Computed values

Compound, Space group, Case, Theory, Remark, Result
Ca1 O4 W1, I4_1/a, uniaxial [001] strain of +1.5%, DD-RSH-CAM, -, calculated smallest direct gap 7.527 eV
Cd1 Pb2 Sn3 Te6, C2/m, -, DFT (PBEsol), -, energy of formation -0.3 eV per atom
Cu1 Pt1 Zr4, Cmmm, -, EAM (force field), doubtful: it relaxed to a cell whose proportions differ from the given one's by over 8%, lowest optical phonon at the zone centre (negative if imaginary) 54.90 cm⁻¹
Pd6 Pt2 Zr1, Immm, -, DFT (PBEsol), -, longitudinal speed of sound in a polycrystal 4.821 km/s; transverse speed of sound in a polycrystal 2.358 km/s; elastic Debye temperature 318.9 K